Calculated properties

Crystal; System; Method; Remark; Full width at half maximum of the emission band at 0 K for hole capture at charge -3 [eV]
ferroelectric orthorhombic hafnium oxide; tungsten substituting for hafnium, net spin 2 μB at charge -2 and 1 μB at charge -3; DD-r²SCAN; "one charge is never the lowest (negative U); such values missed their lab check"; 0.42